{"compound": "Al2 Au2 Rh1", "space_group": "I4/mmm", "method": "DFT (r2SCAN)", "E_f [eV atom⁻¹]": -0.63}
{"compound": "Ba7W5O21", "space_group": "P-3m1", "method": "r2SCAN+rVV10", "E_f [eV atom⁻¹]": -2.94}
{"compound": "F3 H2 Li1 Mg2 O2", "space_group": "P3m1", "method": "r2SCAN+rVV10", "E_f [eV atom⁻¹]": -2.68}
{"compound": "Ba1 Lu2 Se1 Sn2", "space_group": "Pmmn", "method": "r2SCAN+rVV10", "E_f [eV atom⁻¹]": -1.20}
{"compound": "Ge2 La1 Pd2", "space_group": "I4/mmm", "method": "DFT (r2SCAN)", "E_f [eV atom⁻¹]": -0.89}
{"compound": "Ag1 F2 Tl1", "space_group": "Pnma", "method": "DFT (r2SCAN)", "E_f [eV atom⁻¹]": -1.52}
{"compound": "Mo1 Se1 Ti1", "space_group": "P4/nmm", "method": "rev-vdW-DF2", "E_f [eV atom⁻¹]": -0.72}
{"compound": "Pd3 S1", "space_group": "Cmcm", "method": "r2SCAN-L", "E_f [eV atom⁻¹]": -0.24}
{"compound": "P6 Pt4 Sr1", "space_group": "R-3", "method": "DFT (r2SCAN)", "E_f [eV atom⁻¹]": -0.91}
{"compound": "La5Y3O12", "space_group": "I213", "method": "hybrid DFT (HSE06)", "E_f [eV atom⁻¹]": -3.58}
{"compound": "Al1 Li1 S2", "space_group": "P-4m2", "method": "r2SCAN+rVV10", "E_f [eV atom⁻¹]": -1.45}
{"compound": "As1 K1 Na3 Nb2 O12 Sb1", "space_group": "C2/m", "method": "DFT (r2SCAN)", "E_f [eV atom⁻¹]": -2.15}
{"compound": "Ni3Pt5", "space_group": "Cmmm", "method": "DFT (r2SCAN)", "E_f [eV atom⁻¹]": -0.10}
{"compound": "Ga1 K1 O8 Ti3", "space_group": "P2/m", "method": "DFT (r2SCAN)", "E_f [eV atom⁻¹]": -2.96}
{"compound": "Ga1 Na1 Se2", "space_group": "Fdd2", "method": "r2SCAN+rVV10", "E_f [eV atom⁻¹]": -1.00}
{"compound": "F5 Li1 O1 Te1", "space_group": "P1", "method": "DFT (r2SCAN)", "E_f [eV atom⁻¹]": -2.20}
{"compound": "Br2 C1 La2", "space_group": "P-3m1", "method": "r2SCAN+D4", "E_f [eV atom⁻¹]": -1.40}
{"compound": "B2 Mo1 O6", "space_group": "P2/c", "method": "r2SCAN+U+rVV10", "E_f [eV atom⁻¹]": -2.24}
{"compound": "aktashite (Cu6Hg3As4S12)", "method": "hybrid DFT (HSE06)", "E_f [eV atom⁻¹]": -0.28}
{"compound": "Au1 Cs1", "space_group": "Fm-3m", "method": "r2SCAN+rVV10", "E_f [eV atom⁻¹]": -0.23}
{"compound": "Al3 Co4 Fe1", "space_group": "P4/mmm", "method": "DFT (r2SCAN)", "E_f [eV atom⁻¹]": -0.45}
{"compound": "Li2 Pd2 Sc1 Zr1", "space_group": "P4mm", "method": "DFT (r2SCAN)", "E_f [eV atom⁻¹]": -0.46}
{"compound": "Ti21W2O48", "space_group": "Amm2", "method": "r2SCAN+U", "E_f [eV atom⁻¹]": -3.12}
{"compound": "BaPd", "space_group": "Cmcm", "method": "DFT (r2SCAN)", "E_f [eV atom⁻¹]": -0.58}
{"compound": "NbMoInB2", "space_group": "Immm", "method": "r2SCAN+rVV10", "E_f [eV atom⁻¹]": -0.54}
{"compound": "C4 Hg2 Ta3 Zr2", "space_group": "P-3m1", "method": "DFT-PBEsol", "E_f [eV atom⁻¹]": -0.66}
{"compound": "Hg1 S2 Sc2 Se2", "space_group": "P-3m1", "method": "r2SCAN+rVV10", "E_f [eV atom⁻¹]": -1.44}
{"compound": "YMo4Ge2", "space_group": "Pnnm", "method": "DFT-PBEsol", "E_f [eV atom⁻¹]": -0.26}
{"compound": "As2 Cs1 Os2", "space_group": "I4/mmm", "method": "DFT (r2SCAN)", "E_f [eV atom⁻¹]": -0.21}
{"compound": "Bi2 K1 Nb7", "space_group": "P4/nmm", "method": "r2SCAN+rVV10", "E_f [eV atom⁻¹]": -0.07}
{"compound": "Co5 Pt6 Si1", "space_group": "P-3m1", "method": "DFT (r2SCAN)", "E_f [eV atom⁻¹]": -0.17}
{"compound": "C2 N1 Re6", "space_group": "Cmcm", "method": "DFT (r2SCAN)", "E_f [eV atom⁻¹]": -0.09}